First-principles data

r²SCAN gives Sc<sub>3</sub>Ru<sub>2</sub>Co (110) (space group P4/mmm) (8.9 Å film) a surface energy of 2.08 J m-2. HSE06 gives a neutral v<sub>Cu</sub> center in Ti<sub>4</sub>Rh<sub>5</sub>Cu (space group P4/mmm) (40-atom cell) a density of electronic states g(E) within roughly 0.4 eV on either side of the Fermi level of 0.576 states/eV per atom. r²SCAN predicts that an Al<sub>Si</sub> center (7-fold site) in Pd<sub>2</sub>AuSi<sub>4</sub> (space group R-3m) (1 in 28) has a unit-cell edge length a of 3.887 Å, a length of lattice vector c of 26.29 Å, an average bond length at the dopant site (7 nearest neighbors) of 2.597 Å and a relative change in mean atomic volume of 0.148 %. PBEsol gives a neutral v<sub>Zr</sub> center (17-fold site) in Zr<sub>5</sub>CSb<sub>3</sub> (space group P6<sub>3</sub>/mcm) (36-atom cell) a density of electronic states g(E) within roughly 0.4 eV on either side of the Fermi level of 0.476 states/eV per atom.